Calculated properties

## OH-terminated a-Al₂O₃, reconstructed, then dosed with HF at 1.8 nm⁻², recoil ejection of AlF2 from the surface, 18.77 eV kick of the AlF₂ group as a whole away from the surface along its normal, attached through 2 Al-O bonds, Al 1.68 Å below the topmost atom, 1.11 nm² cell at 0 K, one trajectory, fragment = kicked atoms with any co-departing ligands, minus dropped ones
r2SCAN molecular dynamics results
remark: may be off, as the trajectory didn't conserve energy well; a learned potential made the glass
kinetic energy of the leaving fragment in the normal direction, t = 7.25 fs: 17.44 eV
kinetic energy of the leaving fragment in the normal direction, t = 14.61 fs: 15.13 eV
kinetic energy of the leaving fragment in the normal direction, t = 22.21 fs: 12.82 eV
kinetic energy of the leaving fragment in the normal direction, t = 30.25 fs: 10.73 eV
kinetic energy of the leaving fragment in the normal direction, t = 40.46 fs: 8.57 eV
kinetic energy of the leaving fragment in the normal direction, t = 50.96 fs: 6.75 eV